Calculated properties

compound & symmetry & case & functional & remark & result \\
\hline
BiSbSe$_{2}$Te & R3m & -2% strain applied along the [1-100] axis & PBE+D3(BJ) & - & strain energy E$_{s}$ 2.188 meV/atom; uniaxial stress (tension positive) -1.202 GPa \\
NbAl5 & P6322 & -1.6% uniaxial strain along [0001] & AM05 & - & strain energy E$_{s}$ 1.669 meV/atom; uniaxial stress (tension positive) -2.436 GPa \\
Si$_{2}$CN$_{4}$ & Aea2 & -1.2% equibiaxial strain in (001) & PET-MAD-S 1.6 (machine-learned potential) & - & strain energy E$_{s}$ 4.404 meV/atom; average in-plane stress (tensile positive) -4.241 GPa \\
LaPb$_{2}$NbO$_{6}$ & Amm2 & -1.5% equibiaxial strain in (001) & DFT-PBE & - & strain energy E$_{s}$ 3.265 meV/atom; average in-plane stress (tensile positive) -1.793 GPa \\
WS$_{2}$ & P6$_{3}$/mmc & +2.4% equibiaxial strain in (0001) & DFT (LDA) & - & strain energy E$_{s}$ 18.26 meV/atom; average in-plane stress (tensile positive) 6.946 GPa \\
Bi$_{2}$SbAsSe$_{3}$Te$_{3}$ & - & 2D slab, under an in-plane biaxial strain of +2% & PET-OMat-S (machine-learned potential) & - & strain energy E$_{s}$ 4.973 meV/atom; mean in-plane stress (σ$_{xx}$ + σ$_{yy}$)/2 (negative in compression) 1.239 N/m \\
W$_{2}$S$_{3}$Se & - & 2D slab, uniaxial strain ε$_{xx}$ = +1.5%, x ∥ shortest lattice vector & Stillinger-Weber (force field) & - & strain energy E$_{s}$ 2.424 meV/atom; 2D uniaxial stress σ (positive in tension) 1.771 N/m \\
ice VIII (H$_{2}$O) & - & +1% biaxial (001) strain at constant perpendicular cell length & CHGNet 0.3.0+D3(BJ) (machine-learned potential) & - & strain energy E$_{s}$ 0.276 meV/atom; average in-plane stress (tensile positive) 0.690 GPa \\
GeSi$_{5}$C$_{5}$Sn & R3 & +2% biaxial (0001) strain at constant perpendicular cell length & PET-OMAD-S (machine-learned potential) & - & strain energy E$_{s}$ 13.53 meV/atom; average in-plane stress (tensile positive) 8.251 GPa \\
epsilon-TiH$_{2}$ & - & +0.5% equibiaxial strain in (110) & PET-OMat-S (machine-learned potential) & - & strain energy E$_{s}$ 0.022 meV/atom; average in-plane stress (tensile positive) 0.115 GPa \\
NaMgAs & P4/nmm & +1.2% equibiaxial strain in (001) & DFT-PBE & - & strain energy E$_{s}$ 1.192 meV/atom; average in-plane stress (tensile positive) 0.790 GPa \\
α-Ti & P6$_{3}$/mmc & -0.8% equibiaxial strain in (10-10) & MEAM (force field) & - & strain energy E$_{s}$ 1.308 meV/atom; average in-plane stress (tensile positive) -1.501 GPa \\
PtNiCu$_{2}$ & C2/m & +3% biaxial (010) strain at constant perpendicular cell length & EAM (force field) & - & strain energy E$_{s}$ 22.87 meV/atom; average in-plane stress (tensile positive) 9.425 GPa \\
YAlN2 & P3m1 & -1.6% biaxial strain in the (0001) plane & PET-OMAD-S (machine-learned potential) & - & strain energy E$_{s}$ 4.302 meV/atom; average in-plane stress (tensile positive) -3.208 GPa \\
Si5C3 & Cm & -1.6% biaxial strain in the (001) plane & PET-OMat-S (machine-learned potential) & - & strain energy E$_{s}$ 6.037 meV/atom; average in-plane stress (tensile positive) -4.684 GPa \\
SrRuO$_{3}$ & I4/mcm & -1.5% equibiaxial strain in (001) & PET-OMat-S (machine-learned potential) & - & strain energy E$_{s}$ 4.288 meV/atom; average in-plane stress (tensile positive) -3.661 GPa \\
alpha-SnSe & Pnma & -2.4% equibiaxial strain in (100) & rev-vdW-DF2 & - & strain energy E$_{s}$ 8.859 meV/atom; average in-plane stress (tensile positive) -2.254 GPa \\
Ni3O4 & Fd-3m & +2% biaxial strain in the (001) plane & PET-OMat-S (machine-learned potential) & - & strain energy E$_{s}$ 1.159 meV/atom; average in-plane stress (tensile positive) 1.185 GPa \\
TiSi4C5 & R3m & +2.4% biaxial strain in the (11-20) plane, other dimensions held & MACE-MPA-0 (machine-learned potential) & - & strain energy E$_{s}$ 17.40 meV/atom; average in-plane stress (tensile positive) 9.811 GPa \\
HfTiN$_{2}$ & P4/mmm & +2% biaxial (001) strain at constant perpendicular cell length & revPBE & doubtful & strain energy E$_{s}$ 15.87 meV/atom \\
Co$_{2}$Ag & I4/mmm & -3.6% equibiaxial strain in (001) & EAM (force field) & - & strain energy E$_{s}$ 15.38 meV/atom; average in-plane stress (tensile positive) -5.579 GPa \\
CaMgCl$_{4}$ & C2/m & -1% strain applied along the [010] axis & r2SCAN0 & doubtful: it includes the strain energy of another functional's geometry & strain energy E$_{s}$ 0.799 meV/atom \\
B1 ZnO & - & +1% equibiaxial strain in (001) & DFT-PBE & - & strain energy E$_{s}$ 1.310 meV/atom; average in-plane stress (tensile positive) 1.984 GPa \\
alpha-Si$_{3}$N$_{4}$ & P31c & -3% strain applied along the [1-100] axis & DFT-PBE & doubtful: it includes the strain energy of another functional's geometry & strain energy E$_{s}$ 13.20 meV/atom \\